- ordered AlSb₀.₁₂₅As₀.₈₇₅ in F4̄3m, aluminum 2p core state, reference: aluminium, in space group 225: r2SCAN VBM-referenced binding energy (BE) 72.84 eV, core-electron binding energy shift (ΔCEBE) 0.14 eV, initial-state contribution to the core-level shift -0.47 eV, screening contribution to the core-level shift 0.61 eV
- BaTeS3 in Pnma, Ba 3d core level, reference: barium, in space group 229: r2SCAN VBM-referenced binding energy (BE) 779.68 eV, core-electron binding energy shift (ΔCEBE) -0.82 eV, initial-state contribution to the core-level shift -2.31 eV, screening contribution to the core-level shift 1.50 eV
- WO3 in Pbcn, W 4f7/2 core level: HSE06 VBM-referenced binding energy (BE) 32.51 eV
- chalcopyrite ZnGeAs2 in I-42d, Zn 2p3/2 core level: HSE06 VBM-referenced binding energy (BE) 1018.63 eV
- perovskite YGaO3 in Pnma, Ga 2p3/2 core level: HSE06 VBM-referenced binding energy (BE) 1111.50 eV
- InAl3As4 in P-43m, As 3d5/2 core level: HSE06 VBM-referenced binding energy (BE) 39.57 eV
- ordered Ga₀.₁₂₅Al₀.₈₇₅N in Cm, aluminum 2p core state, reference: aluminium, in space group 225: r2SCAN VBM-referenced binding energy (BE) 71.41 eV, core-electron binding energy shift (ΔCEBE) -1.29 eV, initial-state contribution to the core-level shift -3.13 eV, screening contribution to the core-level shift 1.85 eV
- BaCoOS in Cmcm, S 2p3/2 core level: HSE06 VBM-referenced binding energy (BE) 159.85 eV
- tetragonal gadolinium molybdate, oxygen 1s core state: HSE06 VBM-referenced binding energy (BE) 526.57 eV
- BiScO3 in C2/c, Sc 2p core level, reference: scandium, in space group 194: r2SCAN VBM-referenced binding energy (BE) 398.56 eV, core-electron binding energy shift (ΔCEBE) 0.26 eV, initial-state contribution to the core-level shift -2.19 eV, screening contribution to the core-level shift 2.46 eV
- scandium sesquiselenide in Fddd, selenium 3d core state, reference: 2H-NbSe2, in space group 194: r2SCAN VBM-referenced binding energy (BE) 53.05 eV, core-electron binding energy shift (ΔCEBE) -0.05 eV, initial-state contribution to the core-level shift -0.72 eV, screening contribution to the core-level shift 0.67 eV
- ordered Mg₀.₅Zn₀.₅O in Pna2₁, oxygen 1s core state: HSE06 VBM-referenced binding energy (BE) 526.73 eV
- Ba2MgSi2O7 in P-421m, O 1s core level: HSE06 VBM-referenced binding energy (BE) 526.87 eV
- MgS in F-43m, Mg 2p core level, reference: magnesium, in space group 194: r2SCAN VBM-referenced binding energy (BE) 48.72 eV, core-electron binding energy shift (ΔCEBE) -0.78 eV, initial-state contribution to the core-level shift -2.46 eV, screening contribution to the core-level shift 1.68 eV
- Cu2CdSiSe2S2 in C2, Cd 3d core level, reference: cadmium, in space group 194: r2SCAN VBM-referenced binding energy (BE) 405.27 eV, core-electron binding energy shift (ΔCEBE) 0.07 eV, initial-state contribution to the core-level shift -0.86 eV, screening contribution to the core-level shift 0.93 eV
- Li₈Nb₇O₂₄Ta in R3, lithium 1s core state, reference: lithium, in space group 229: r2SCAN VBM-referenced binding energy (BE) 52.39 eV, core-electron binding energy shift (ΔCEBE) -2.31 eV, initial-state contribution to the core-level shift -4.56 eV, screening contribution to the core-level shift 2.24 eV